Simulation summary

* FePS (space group #14), Si_P, 12.5% Si doping: r2SCAN total magnetic moment per cell 1 μB, highest spin moment of any atom 1.129 μB
* hexagonal Ni₃In, Sb_In, site fraction 1/6: HSE06 (remark: doubtful) total magnetic moment per cell 9.2 μB
* Sc₂VAlO₆ (space group #146), Si_Al, site fraction 1/4: r2SCAN total magnetic moment per cell 9 μB, highest spin moment of any atom 1.765 μB
* GeAs₂Te₄ (space group #166), Re_Ge, site fraction 1/4: LDA total magnetic moment per cell 1.001 μB, highest spin moment of any atom 0.692 μB
* hafnium germanate (HfGeO₄) (space group #88), Cu_Ge, site fraction 1/4: WC total magnetic moment per cell 1 μB, highest spin moment of any atom 0.296 μB
* Y₃CuSiSe₇ (space group #173), I_Se (site 2 of 3), site fraction 1/14: r2SCAN+rVV10 (remark: doubtful) total magnetic moment per cell 0.375 μB, highest spin moment of any atom 0.066 μB
* K₂NaAg₃C₆N₆ (space group #162), neutral Va_Ag, 36 atoms/cell: PBEsol+D3(BJ) total magnetic moment per cell 1 μB, highest spin moment of any atom 0.201 μB
* PbMn₂Br₆, Cl_Br (next to 3 Mn) in a sheet, site fraction 1/18: r2SCAN+rVV10 total magnetic moment per cell 30 μB, highest spin moment of any atom 4.622 μB
* In₆AlP₅Sb₂ (space group #160), neutral Va_P (site 5 of 5), 42 atoms/cell: LDA (remark: doubtful) total magnetic moment per cell 0.423 μB, highest spin moment of any atom 0.060 μB
* indium gallium zinc oxide (InGaZnO₄) (space group #160), Fe_In, site fraction 1/4: r2SCAN+rVV10 total magnetic moment per cell 5 μB, highest spin moment of any atom 4.111 μB
* Mn3WO6 (space group R-3), Ta substituting for W (site 1 of 2), 1 in 4: PBEsol+SOC (remark: not the ground state) total magnetic moment per cell 58.96 μB, highest spin moment of any atom 4.342 μB, largest single-atom μ_orb (magnitude) 0.037 μB
* ordered Cs₁.₅Li₁.₅As (space group #166), Sn_As, site fraction 1/8: r2SCAN50 total magnetic moment per cell 1 μB, highest spin moment of any atom 0.297 μB